Relaxed structures from a DFT study of these cases:
- bulk wurtzite Al0.67Sc0.33N; ordered alloy with zigzag chains of the rarer cation, stress-free
- bulk fluorite-type CoSi2; stress-free
- a shorted capacitor of wurtzite Al0.67Sc0.33N (0001) between Si-ended CoSi2(111) electrodes; 8 cation planes thick, ordered alloy with zigzag chains of the rarer cation, fluorite-type CoSi2 strained to fit the film, abrupt single-domain model

They can include metastable forms, forms that only their symmetry keeps from distorting, and reference structures, such as a clean host or a free molecule. Many lattices were held, and may come from another functional. Learned potentials proposed many of the starting structures, and made any amorphous part.

A periodic stack of film and electrode (48 Al, 21 Co, 71 N, 24 Sc and 42 Si atoms), relaxed in r2SCAN+rVV10 with its third lattice vector free:
206
Lattice="0 9.8101 0 -8.4546 4.9051 0 -3.443 -0.7157 29.4813" pbc="T T T"
Al -5.639 6.535 0.04
N -6.472 4.921 0.118
Al -5.598 3.34 0.169
N -8.433 11.785 1.699
N -2.9 1.738 1.805
N -8.52 8.066 1.784
N -2.811 8.123 1.76
N -5.567 6.845 1.877
N -6.041 9.874 1.907
N -0.255 0.114 1.999
N -5.576 3.122 1.985
N -2.935 4.947 1.99
Sc -6.615 4.983 2.257
Sc -0.866 5.032 2.343
Sc -3.936 9.816 2.31
Al -1.108 1.715 2.413
Al -3.793 6.641 2.41
Al -6.724 8.185 2.429
Al -1.044 8.272 2.38
Al -6.703 11.561 2.444
Al -3.795 3.271 2.455
N -1.15 1.857 4.295
N -3.905 3.198 4.333
N -3.909 6.74 4.293
N -6.774 8.09 4.302
N -1.126 8.094 4.27
N -6.773 11.644 4.318
N -6.523 4.973 4.54
N -0.849 4.983 4.478
N -3.759 9.862 4.474
Sc -8.606 4.98 4.774
Sc -2.942 4.97 4.81
Al -2.916 1.724 4.911
Al -5.708 3.292 4.878
Al -5.702 6.648 4.883
Al -8.548 8.187 4.909
Al -2.899 8.2 4.897
Sc -5.836 9.868 4.872
Al -8.541 11.577 4.924
N -2.832 1.822 6.794
N -5.636 3.175 6.773
N -5.629 6.771 6.773
N -8.469 8.092 6.787
N -2.821 8.103 6.779
N -8.466 11.663 6.796
N -8.695 4.971 6.958
N -3.042 4.97 6.967
N -5.889 9.875 7.01
Sc -6.6 4.972 7.237
Sc -0.965 4.972 7.315
Sc -3.796 9.866 7.321
Al -1.048 1.735 7.38
Al -3.86 3.289 7.371
Al -3.856 6.65 7.377
Al -6.69 8.186 7.394
Al -1.045 8.207 7.384
Al -6.686 11.566 7.396
N -1.12 1.843 9.259
N -3.935 3.198 9.253
N -3.936 6.748 9.257
N -6.767 8.095 9.271
N -1.12 8.097 9.262
N -6.761 11.657 9.275
N -6.522 4.972 9.434
N -9.351 9.877 9.474
N -3.719 9.873 9.492
Sc -8.605 4.97 9.773
Sc -2.985 4.973 9.806
Sc -5.815 9.874 9.792
Al -2.897 1.759 9.855
Al -5.714 3.297 9.85
Al -5.718 6.649 9.851
Al -8.545 8.19 9.872
Al -2.893 8.181 9.865
Al -8.541 11.561 9.873
N -2.813 1.869 11.725
N -5.63 3.188 11.729
N -5.643 6.762 11.728
N -8.465 8.093 11.749
N -2.809 8.073 11.737
N -8.454 11.656 11.75
N -8.694 4.962 11.948
N -3.06 4.981 11.998
N -5.878 9.874 12.004
Sc -6.588 4.972 12.245
Sc -3.751 9.877 12.19
Sc -9.408 9.878 12.283
Al -6.681 11.582 12.346
Al -3.865 3.277 12.367
Al -9.505 6.65 12.35
Al -3.883 6.678 12.371
Al -6.696 8.174 12.354
Al -9.5 13.085 12.366
N -3.943 3.162 14.245
N -9.591 6.742 14.221
N -6.783 8.096 14.241
N -6.741 11.67 14.232
N -9.58 12.963 14.25
N -3.987 6.807 14.25
N -3.699 9.872 14.317
N -6.493 4.973 14.377
N -9.331 9.878 14.464
Sc -5.758 9.875 14.566
Sc -8.591 4.956 14.692
Sc -3.01 5 14.652
Al -2.912 1.704 14.842
Al -8.559 8.17 14.844
Al -5.713 3.307 14.86
Al -5.758 6.657 14.879
Al -2.913 8.23 14.853
Al -8.497 11.552 14.868
N -2.844 1.793 16.728
N -5.616 3.226 16.744
N -3.106 5.031 16.749
N -8.566 8.036 16.723
N -2.84 8.128 16.739
N -8.685 4.9 16.777
N -5.744 6.763 16.771
N -8.373 11.615 16.774
Sc -9.489 9.868 17.117
Al -3.813 3.345 17.235
Al -9.518 6.505 17.346
Al -3.92 6.685 17.31
Al -9.461 13.084 17.299
Sc -6.665 4.949 17.389
Al -6.584 11.612 17.506
Al -6.921 7.985 17.587
Sc -3.653 9.879 17.692
Si -5.865 9.381 19.38
Si -3.464 2.416 19.647
Si -8.183 6.541 19.607
Si -7.13 3.079 19.691
Si -4.613 5.786 19.667
Si -10.574 13.551 19.651
Si -9.5 10.066 19.804
Co -4.208 7.951 19.958
Co -5.513 1.626 20.099
Co -10.252 5.905 20.06
Co -6.624 5.116 20.249
Co -7.787 8.667 20.184
Co -3.054 4.414 20.427
Co -9.089 12.151 20.382
Si -3.842 10.048 20.835
Si -6.19 7.246 20.961
Si -8.667 4.474 21.064
Si -2.664 6.549 21.089
Si -9.817 7.948 21.053
Si -7.472 10.76 21.137
Si -5.074 3.698 21.15
Si -10.233 5.869 22.432
Si -4.219 7.963 22.36
Si -5.51 1.665 22.502
Si -7.835 8.689 22.506
Si -6.639 5.099 22.562
Si -9.106 12.156 22.649
Si -3.067 4.487 22.663
Co -3.814 0.247 23.03
Co -6.195 7.228 23.202
Co -8.689 4.446 23.347
Co -9.79 8.007 23.397
Co -11.174 11.487 23.396
Co -5.101 3.696 23.595
Co -7.467 10.77 23.575
Si -3.369 2.28 23.785
Si -5.754 9.311 23.811
Si -8.193 6.523 23.89
Si -10.76 13.627 24.097
Si -4.732 5.861 24.207
Si -9.559 10.153 24.242
Si -7.2 3.102 24.323
Si -3.974 0.431 25.324
Si -6.413 7.434 25.492
Si -8.893 4.65 25.67
Si -10.186 8.262 25.671
Si -11.357 11.662 25.661
Co -3.797 2.606 25.877
Si -5.496 3.988 25.909
Si -7.807 11.017 25.894
Co -8.524 6.906 26.016
Co -6.078 9.64 25.95
Co -10.964 4.061 26.376
Co -4.946 6.065 26.536
Co -9.82 10.208 26.718
Co -7.391 3.187 26.901
Si -4.537 8.257 26.923
Si -5.4 1.674 27.044
Si -10.582 6.268 26.989
Si -3.461 4.444 27.116
Si -7.145 5.58 27.117
Si -7.867 8.901 27.087
Si -9.596 12.381 27.162
N -4.637 7.493 28.61
N -10.065 11.21 28.603
N -4.849 1.307 28.717
N -10.362 6.919 28.703
N -7.372 2.553 28.912
N -3.789 4.319 28.932
N -7.301 5.911 28.871
N -7.422 9.043 28.93
Sc -11.834 4.445 29.146
Sc -6.168 4.141 29.23
Sc -9.596 9.082 29.186
Al -3.423 6.165 29.297
Al -3.565 2.499 29.398
Al -6.385 7.486 29.378
Al -6.546 10.762 29.416
